Simulation summary

According to r2SCAN+rVV10, FrTlCl3 (space group Fm-3m) has a mean Bader atomic volume of francium of 46.0 Å^3, a mean Bader atomic volume of thallium of 22.3 Å^3 and a mean Bader atomic volume of chlorine of 33.7 Å^3.

At the DFT (r2SCAN) level, Ba2Pt4Zn3Ge (space group No. 115) shows a mean Bader atomic volume of barium of 23.9 Å^3, a mean Bader atomic volume of platinum of 25.1 Å^3, a mean Bader atomic volume of zinc of 14.0 Å^3 and a mean Bader atomic volume of germanium of 17.0 Å^3.

According to DFT (r2SCAN), Fe2Rh5Cu (space group No. 139) has an unscreened free-carrier plasma energy ħω_p of 5.45 eV, a lowest unscreened intraband plasma energy over electric-field directions of 5.10 eV, a lowest plasmon energy ħω_pl of 22.66 eV, a plasmonic FOM (−Re ε/Im ε) at 633 nm of 0.46, a solar-weighted absorptance of an optically thick sample of 27 % and a T_vis of a 10 nm film of 12 %.

At the DFT (r2SCAN) level, Zn2In3Ga4 (space group No. 12) shows a real part of the dielectric function at 633 nm of -42 and an imaginary part of the dielectric function at 633 nm of 22.

At the DFT (r2SCAN) level, NbCoAu (space group No. 63) shows a per-atom electron population of the occupied Nb(4d) states of 4.4, a DOS-weighted average of E − E_F over occupied Nb 4d states of -2.55 eV, a per-atom electron population of the occupied Co(3d) states of 7.7, a DOS-weighted average of E − E_F over occupied Co 3d states of -2.48 eV, a per-atom electron population of the occupied Au(5d) states of 9.6 and a DOS-weighted average of E − E_F over occupied Au 5d states of -4.88 eV.

At the r2SCAN+rVV10 level, In3SnSe4 (space group No. 139) shows a bulk modulus of 59 GPa.

According to r2SCAN+rVV10 shifted to the HSE06 gap, Ba2CuO2Br (space group No. 166) has a RI (long-wavelength limit) of 1.86, an ion-clamped dielectric constant of 3.47, a refractive index n (λ = 589 nm) of 1.91, a static electronic birefringence of 0.060, a 589 nm birefringence of 0.076 and an Abbe number (ν_d) of 22.

According to DFT (r2SCAN), MgAg5Sb (space group No. 123) has a density of electronic states at ε_F of 0.38 per eV per atom.